Task: estimate the hybrid DFT (HSE06) result for AgKO2 (Pmmm).
Answer: CBM effective mass 0.73 m_0

Q: What does DFT (LDA) give for GaIr2Zn (Fm-3m)?
A: The atomic volume is 13.3 Å^3/atom.

Q: What does DFT (PBEsol) give for As2P3TeY6 (C2/m) (lattice fixed to that of La6As2P3Te)?
A: The electronic density of states near the Fermi level (within about 0.4 eV) is 0.240 states/eV per atom, the Hill shear modulus is 35.13 GPa, the modulus of elasticity (Hill average) is 79.53 GPa, the Poisson's ratio (Hill) is 0.132, the polycrystalline longitudinal elastic wave velocity vl is 4.324 km s⁻¹ and the aggregate shear-wave velocity VS is 2.815 km s⁻¹.

Q: What does MACE-MPA-0 (machine-learned potential) give for Te2SeSO8 (Cm) (-2.4% uniaxial strain along [100])?
A: The atomic volume is 16.1 Å^3/atom.

Task: estimate the DFT (PBEsol) result for CN4Ta3V2 (P3m1).
Answer: atomic volume 9.9 Å^3/atom

Q: What does hybrid DFT (HSE06) give for Fe6PdPt (Cm) (remark: doubtful: it includes the strain energy of another functional's geometry)?
A: The formation energy from the elements is -0.18 eV/atom.

Q: What does DFT (r2SCAN) give for TlSrF3 (Pm-3m) (remark: doubtful: two programs disagree under PBEsol)?
A: The atomic volume is 20.9 Å^3/atom.

Q: What does r²SCAN-L give for O8Sr3V2 (R-3m) (+3% biaxial strain in (0001), no Poisson relaxation)?
A: The CBM effective mass is 2.21 m_0.

Q: What does hybrid DFT (HSE06) give for Ba4Ge3O12Sn (P1) (-1% equibiaxial strain in (001))?
A: The longest center-to-vertex distance in the Ge coordination polyhedron is 1.829 Å and the ε⊥ (normal to the (001) plane) is 1.332 %.

Q: What does DFT (PBEsol) give for HgMn6Te7 (I-4m2)?
A: The electronic density of states near the Fermi level (within about 0.4 eV) is 0.613 states/eV per atom, the spin polarisation in the vicinity of the Fermi level is -63.16 % and the largest single-site spin moment (m_max) is 4.252 μB.

Task: estimate the optPBE-vdW result for Ge2Si3C7 (Amm2).
Answer: atomic volume 14.2 Å^3/atom

Q: What does PET-OMat-S (machine-learned potential) give for K2MgSSe3Zr (C2/m) (ordered, space group C2/m, 44% unlike pairs)?
A: The formation energy from the elements is -1.35 eV/atom.

Q: What does DFT (r2SCAN) give for CoH6Rb3 (Fm-3m) (+1.2% equibiaxial strain in (111))?
A: The photon energy at which the absorption coefficient reaches 10 μm⁻¹ is 4.364 eV, the reflectivity at 589 nm is 10.08 %, the refractive index n (λ = 589 nm) is 1.930, the extinction coefficient at 589 nm is 0.000, the refractive index n (λ = 193 nm) is 1.353 and the extinction coefficient at 193 nm is 0.808.

Q: What does DFT (r2SCAN) give for Ge2Li4MnNiS8 (Amm2)?
A: The magnetic moment is 0.44 μB per atom.

Task: estimate the r²SCAN+D3(BJ) result for PtS6SnTi (R3) (+2% equibiaxial strain in (0001)).
Answer: atomic volume 21.1 Å^3/atom

Task: estimate the HISS+SOC result for L12 Ir3Zr (Pm-3m) (pressure: 2 GPa).
Answer: electronic density of states near the Fermi level (within about 0.2 eV) 0.430 states/eV per atom, mean Fermi velocity ⟨vF⟩ 6.168 10⁵ m/s, Hill shear modulus 200.3 GPa, modulus of elasticity (Hill average) 497.5 GPa, elastic tensor component C11 512.9 GPa and elastic tensor component C12 225.9 GPa